Calculated properties

t-hafnia, Au_Hf defect by r2SCAN meta-GGA (remark: this charge state isn't settled) => minimum Au–O interatomic distance in charge state +3 1.93 Å, Δr(Au) from the lattice site, q = +3 0.28 Å, minimum Au–O interatomic distance in charge state +1 1.98 Å, Δr(Au) from the lattice site, q = +1 0.48 Å, minimum Au–O interatomic distance in charge state -1 1.99 Å, Δr(Au) from the lattice site, q = -1 0.42 Å
m-zirconium dioxide, Au_i defect by HSE06 hybrid DFT => minimum Au–O interatomic distance in charge state +3 1.96 Å, minimum Au–O interatomic distance in charge state +1 2.04 Å, minimum Au–O interatomic distance in charge state -1 2.19 Å
alpha-gallium(III) oxide (R-3c), Au_Ga defect by HSE06 hybrid DFT => minimum Au–O interatomic distance in charge state -1 2.08 Å, Δr(Au) from the lattice site, q = -1 0.19 Å, minimum Au–O interatomic distance in charge state -2 2.11 Å, Δr(Au) from the lattice site, q = -2 0.69 Å
HZO (Cmmm), Au_Zr defect by DD-RSH-CAM => minimum Au–O interatomic distance in charge state +1 1.99 Å, Δr(Au) from the lattice site, q = +1 0.00 Å, minimum Au–O interatomic distance in charge state -1 2.01 Å, Δr(Au) from the lattice site, q = -1 0.00 Å, minimum Au–O interatomic distance in charge state -2 2.17 Å, Δr(Au) from the lattice site, q = -2 0.00 Å
alpha-aluminum oxide (R-3c), Au_i defect by DD-RSH-CAM (remark: the guest may have taken a host atom's site) => minimum Au–O interatomic distance in charge state +5 1.93 Å, minimum Au–O interatomic distance in charge state +4 1.95 Å, minimum Au–O interatomic distance in charge state +3 2.02 Å, minimum Au–O interatomic distance in charge state +2 2.02 Å, minimum Au–O interatomic distance in charge state +1 2.03 Å
indium gallium zinc oxide (R3m), Au_i defect by DD-RSH-CAM (remark: the guest may have taken a host atom's site; this charge state isn't settled) => minimum Au–O interatomic distance in charge state +3 1.94 Å
zirconium silicate (I41/amd), Au_Si defect by DD-RSH-CAM => minimum Au–O interatomic distance in charge state -2 1.91 Å, Δr(Au) from the lattice site, q = -2 0.69 Å, minimum Au–O interatomic distance in charge state -3 1.93 Å, Δr(Au) from the lattice site, q = -3 0.87 Å
cubic yttria, Au_Y defect, 24d Wyckoff site with 6 oxygen neighbors, average site–O distance 2.28 Å by DD-RSH-CAM (remark: this charge state isn't settled) => minimum Au–O interatomic distance in charge state +3 1.98 Å, Δr(Au) from the lattice site, q = +3 0.84 Å, minimum Au–O interatomic distance in charge state +1 1.99 Å, Δr(Au) from the lattice site, q = +1 0.21 Å, minimum Au–O interatomic distance in charge state 0 1.99 Å, Δr(Au) from the lattice site, q = 0 0.23 Å
sinoite (disilicon dinitride oxide), Au_Si defect by DD-RSH-CAM => minimum Au–O interatomic distance in charge state +3 1.84 Å, Δr(Au) from the lattice site, q = +3 1.15 Å, minimum Au–O interatomic distance in charge state +1 1.89 Å, Δr(Au) from the lattice site, q = +1 0.58 Å, minimum Au–O interatomic distance in charge state 0 1.92 Å, Δr(Au) from the lattice site, q = 0 0.46 Å
α-quartz silica (P3221), Au_Si defect by HSE06 hybrid DFT (remark: this charge state isn't settled) => minimum Au–O interatomic distance in charge state -2 1.97 Å, Δr(Au) from the lattice site, q = -2 0.81 Å, minimum Au–O interatomic distance in charge state -3 2.01 Å, Δr(Au) from the lattice site, q = -3 0.74 Å, minimum Au–O interatomic distance in charge state -5 2.14 Å, Δr(Au) from the lattice site, q = -5 0.85 Å
tetragonal rutile tin dioxide, Au_Sn defect by HSE06 hybrid DFT => minimum Au–O interatomic distance in charge state +1 2.00 Å, Δr(Au) from the lattice site, q = +1 0.00 Å, minimum Au–O interatomic distance in charge state 0 2.01 Å, Δr(Au) from the lattice site, q = 0 0.00 Å, minimum Au–O interatomic distance in charge state -1 2.13 Å, Δr(Au) from the lattice site, q = -1 0.00 Å